formula; theory; result
yttrium fluoride (010) with a magnesium fluoride (110) overlayer; r2SCAN+rVV10; "work of separation per unit area 0.877 J/m²; closest atomic contact across the interface 1.92 angstrom; interfacial dipole 1.09 eV"
Cmcm LaRh(010) on Pm-3m CoAl(110); r2SCAN+rVV10; "work of separation per unit area 2.55 J/m²; closest atomic contact across the interface 2.47 angstrom; work function difference (film minus the substrate) -2.08 eV"